Simulation summary

Calculations on a neutral In-on-Pd antisite (site 1 of 5) in WPd12In3 (space group P4/mmm) (32-atom cell) with r2SCAN meta-GGA yield an average nearest-neighbor outward relaxation at the defect site of 0.026 Å and a displacement d<sub>max</sub> of the most displaced host atom of 0.042 Å. Calculations on the (11-20) surface of PtAu3 (space group R-3m) (8.5 Å film) with r²SCAN+SOC (remark: doubtful) yield a density of states within about 0.2 eV of the Fermi energy of 0.469 states/eV per atom. With r2SCAN meta-GGA, we obtain for Ta<sub>2</sub>WAl (space group P4/mmm, tetragonal) a B<sub>0</sub> of 209 GPa. With r2SCAN meta-GGA, we obtain for a (100)-oriented surface of Y<sub>5</sub>Bi<sub>4</sub>Se (space group I4/m, tetragonal) (film thickness 19.4 Å) (remark: doubtful) a density of states within about 0.2 eV of the Fermi energy of 0.304 states/eV per atom.